First-principles data

At the MS2 level, HfTeSe (C2/m, no. 12) (remark: doubtful: it includes the strain energy of another functional's geometry) shows a ΔH$_{mix}$ relative to HfSe$_{2}$ (P$\bar{3}$m1) and HfTe$_{2}$ (P$\bar{3}$m1) of 4.602 meV atom⁻¹.